DFT results

Q: What does PET-OMat-S (machine-learned potential) give for orthorhombic lithium cobalt manganese nitride Li6CoMnN4 (space group I222, No. 23)?
A: The incompressibility is 91 GPa.

Q: What does r²SCAN give for LaIrGe (space group I41md) (+0.8% uniaxial strain along [001])?
A: The density of electronic states g(E) within roughly 0.2 eV on either side of the Fermi level is 0.445 states/eV per atom, the strain-induced change in total energy is 0.779 meV/atom and the tension-positive uniaxial stress is 0.903 GPa.

Q: What does PBEsol give for In2AlP3 (space group P3m1)?
A: The c13 is 40.77 GPa, the c33 is 138.0 GPa, the c44 is 31.40 GPa, the νH is 0.288, the Vickers hardness (empirical model) is 5.411 GPa and the aggregate compressional wave velocity VP is 5.423 km/s.

Q: What does PBEsol give for an isolated sheet of SbGaSe2Te (+0.5% equibiaxial in-plane strain)?
A: The average distance from each atom to its closest neighbor is 2.752 angstrom, the out-of-plane distance between the outermost atoms is 6.532 angstrom, the shortest Sb–X distance (X in the first shell) is 2.914 angstrom and the longest Sb bond length in the first coordination shell is 2.926 angstrom.

Task: estimate the PBE+U result for cubic manganese iron silver oxide Mn4Fe3AgO12 (space group Im-3, No. 204).
Answer: total magnetic moment per atom 0.05 μB/atom

Task: estimate the PBE0 result for tetragonal scandium tantalate (space group P-4m2, No. 115).
Answer: computed lowest direct band-gap energy E_dir 5.116 eV

Task: estimate the PET-OMat-S (machine-learned potential) result for hexagonal La2Sn intermetallic (space group P63/mmc, No. 194).
Answer: c44 24.20 GPa

Task: estimate the MACE-MPA-0 (machine-learned potential) result for Cd6SSe4Te (space group P3m1) (remark: without LO-TO splitting).
Answer: top zone-centre optical mode 247 1/cm